{"compound": "monoclinic HfO2", "system": "Al_Hf-S_O complex, charge 0, spin 1/2, on the O site with 3 Hf at a mean 2.08 Å, about C1 symmetry, nucleus: S with 1 Al at 2.25 Å, 1 O at 2.28 Å and 3 Hf at 2.56 to 3.02 Å, part of the defect and with the most spin", "method": "hybrid DFT (HSE06)", "remark": "this charge is never the stable one; the isotropic part lacks core polarization", "principal ³³S hyperfine value (smallest in size) [MHz]": 6.31, "principal ³³S hyperfine value (middle in size) [MHz]": 6.51, "principal ³³S hyperfine value (largest in size) [MHz]": 151}